{"compound": "K2ScH5", "space_group": "P4/mmm, tetragonal", "method": "DFT (PBEsol)", "B0 [GPa]": 15}
{"compound": "Sc2Sb", "space_group": "P4/nmm, tetragonal", "method": "BEEF-vdW", "theoretical VBM–CBM gap [eV]": 0.00}
{"compound": "triclinic CaGe2O5", "system": "(100) biaxial strain, ε = -1%", "method": "hybrid DFT (HSE06)", "theoretical VBM–CBM gap [eV]": 4.78}
{"compound": "GaN (gallium mononitride)", "space_group": "Cmc21, orthorhombic", "measured": "GaN (P63mc): Debye temperature = 600 K (298 K)", "method": "DFT (r2SCAN)", "elastic-constant Debye temperature TD [K]": 632.8}
{"compound": "Nb5Cr", "space_group": "P4/mmm", "method": "PET-OMat-S (machine-learned potential)", "remark": "without LO-TO splitting", "highest optical phonon frequency at Γ [cm^-1]": 250}
{"compound": "ordered Cs0.5Rb0.5CaSb", "space_group": "P4mm, tetragonal", "method": "hybrid DFT (HSE06)", "CBM effective mass [mₑ]": 0.23}
{"compound": "Au2AgPd2Sn", "space_group": "P-4m2, tetragonal", "method": "DFT (r2SCAN)", "ρ × λ parallel to the c axis [10⁻¹⁶ Ω m²]": 15.21}
{"compound": "K2Na2PbO4", "space_group": "C2/m, monoclinic", "method": "DFT (LDA)", "remark": "doubtful", "harmonic mean of the directional hole effective masses [mₑ]": 1.369}